{"formula": "Ca3Cu2Mn2As4", "sg": "P-3m1", "case": "neutral Ca monovacancy (12-fold site), 33-atom cell", "xc": "PBEsol+DMFT", "largest lasting moment of a d shell in the paramagnet [μB]": 3.905, "largest instantaneous moment of a d shell [μB]": 4.005}
{"formula": "PdNiIn4", "sg": "Fmmm", "xc": "PBEsol+DMFT", "largest lasting moment of a d shell in the paramagnet [μB]": 0.042, "largest instantaneous moment of a d shell [μB]": 0.957}